Calculated properties

compound  system  method  remark  average anion displacement relative to the cations [Å]  average dynamical charge per anion along the switching path [e]
Hf0.5Zr0.5O2:(Ca,Ta) in the polar Pca2₁ phase, on 3.12% and 6.25% of cation sites respectively  stress-free, one quasi-random Zr15Hf14Ta2CaO64 cell, uniform polarization reversal through the tetragonal structure  r2SCAN+rVV10  -  0.575  -1.96
polar orthorhombic (Pca21) ZrO2 with Sc on 6.25% of the cation sites and W on 3.12% of the cation sites  stress-free, one quasi-random Zr29Sc2WO64 cell, uniform polarization reversal through the tetragonal structure  r2SCAN+rVV10  -  0.570  -1.97
vacancy-compensated Ho-doped Pca2₁ Hf0.5Zr0.5O2, Ho on 6.25% of cation sites and vacancies on 1.56% of O sites  stress-free, one quasi-random Hf15Zr15Ho2O63 cell, uniform polarization reversal with oxygen crossing the cation planes, through Pbcm  r2SCAN+rVV10  -  0.705  -2.02
Hf0.5Zr0.5O2:(Y,P) in the polar Pca2₁ phase, on 3.12% and 3.12% of cation sites respectively  stress-free, one quasi-random Hf15Zr15YPO64 cell, uniform polarization reversal with oxygen crossing the cation planes, through Pbcm  r2SCAN+rVV10  -  0.761  -2.05
Hf0.5Zr0.5O2:(Sr,Nb) in the polar Pca2₁ phase, on 6.25% and 12.5% of cation sites respectively  stress-free, one quasi-random Hf13Zr13Nb4Sr2O64 cell, uniform polarization reversal with the polar and spacer layers swapping roles  r2SCAN+rVV10  -  0.542  -1.99
polar orthorhombic (Pca21) Hf0.25Zr0.75O2 with Ge on 3.12% of the cation sites  stress-free, one quasi-random Zr24Hf7GeO64 cell, uniform polarization reversal with the polar and spacer layers swapping roles  r2SCAN+rVV10  -  0.529  -1.95
vacancy-compensated Gd-doped Pca2₁ HfO2, Gd on 6.25% of cation sites and vacancies on 1.56% of O sites  (111) film at -2% biaxial strain, one quasi-random Hf30Gd2O63 cell, uniform polarization reversal with oxygen crossing the cation planes, through Pbcm  r2SCAN+rVV10  -  0.670  -2.04
Ce-substituted Pca2₁ ZrO2, 12.5% of cation sites  (001) film at 0% biaxial strain, one quasi-random Zr28Ce4O64 cell, uniform polarization reversal with the polar and spacer layers swapping roles  r2SCAN+rVV10  -  0.528  -1.95
polar orthorhombic (Pca21) HfO2 with uncompensated vacancies on 1.56% of the O sites  (001) film at 0% biaxial strain, Hf32O63 cell, uniform polarization reversal with the polar and spacer layers swapping roles  r2SCAN+rVV10  -  0.576  -1.98
polar orthorhombic (Pca21) HfO2 with Al on 6.25% of the cation sites and Mo on 3.12% of the cation sites  stress-free, one quasi-random Hf29Al2MoO64 cell, uniform polarization reversal through the tetragonal structure  r2SCAN+rVV10  the tetragonal structure is distorted  0.510  -1.94
HfO2:(Ba,W) in the polar Pca2₁ phase, on 3.12% and 3.12% of cation sites respectively  stress-free, one quasi-random Hf30BaWO64 cell, uniform polarization reversal with oxygen crossing the cation planes, through Pbcm  r2SCAN+rVV10  -  0.696  -2.05
cation–anion codoped Pca2₁ ZrO2 (Y on 3.12% of cation sites, Cl on 1.56% of anion sites)  stress-free, one quasi-random Zr31YO63Cl cell, uniform polarization reversal through the tetragonal structure  r2SCAN+rVV10  -  0.588  -1.92
ZrO2:(Ca,W) in the polar Pca2₁ phase, on 3.12% and 3.12% of cation sites respectively  stress-free, one quasi-random Zr30CaWO64 cell, uniform polarization reversal through the tetragonal structure  r2SCAN+rVV10  -  0.570  -1.97
vacancy-compensated Lu-doped Pca2₁ ZrO2, Lu on 6.25% of cation sites and vacancies on 1.56% of O sites  (111) film at -2% biaxial strain, one quasi-random Zr30Lu2O63 cell, uniform polarization reversal with the polar and spacer layers swapping roles  r2SCAN+rVV10  -  0.570  -1.98